Calculated properties

| Crystal | Space group | System | Functional | Density of electronic states g(E) within roughly 0.4 eV on either side of the Fermi level [states/eV per atom] |
|---|---|---|---|---|
| Rh2PtIn | I4/mmm | Zn substituting for In, 1 in 8 | r2SCAN | 1.042 |
| AuCu₃Sn₂Bi₂ | P3m1 | neutral Bi self-interstitial, cell size N_atoms = 32 | rev-vdW-DF2 | 0.347 |
| HfTi4N | P-1 | - | HSE06 | 0.491 |
| WSnS₄ | Cm | - | r2SCAN | 0.291 |